r2SCAN+rVV10 gives CHF$_{3}$ on the (111) face of fluorinated bixbyite Y$_{2}$O$_{3}$ with 3.1 bridging F/nm² (0.52 intact molecules per nm²) a shortest bond from adsorbate F to surface Y of 2.61 Å, a largest change in C-F bond length on adsorption of 0.025 Å and a largest change in C-H bond length on adsorption of -0.002 Å.